Calculated properties

| crystal | symmetry | theory | unscreened free-carrier plasma energy ħω_p [eV] | smallest principal Drude plasma energy ħω_p [eV] | lowest plasmon frequency [eV] | negative of the ratio of the real to the imaginary part of the permittivity at 633 nm | solar energy absorption of an opaque layer [%] | light transmittance τ_v of a 10 nm layer [%] |
|---|---|---|---|---|---|---|---|---|
| Li₈Pb₃ intermetallic | R3̄m | DFT-r2SCAN | 4.00 | 2.77 | 11.63 | 0.20 | 47 | 48 |